Calculated properties

At the PBE0-D3(BJ)//ωB97X-D3(BJ) level, the reactant complex of the gas-phase protolysis Pt(CH3)2(cod) + CH3CH(CH3)OH → Pt(CH3CH(CH3)O)(CH3)(cod) + CH4 (singlet; cod: 1,5-cyclooctadiene) (remark: not checked against measurements) shows a ΔH(298 K) relative to separated reactants of -29.5 kJ/mol.
At the PW6B95-D3(BJ)//ωB97X-D3(BJ) level, the reactant complex of the gas-phase reaction RuCp2 + Si(NH2)(OSiH3)3 → Ru(NH2)Cp + Si(OSiH3)3(cyclo[CHCHCHCHCH]) (singlet; second reactant: a molecular model of an amino group on oxide; surface modeled: silicon oxynitride) (remark: not checked against measurements) shows a ΔH(298 K) relative to separated reactants of -35.0 kJ/mol.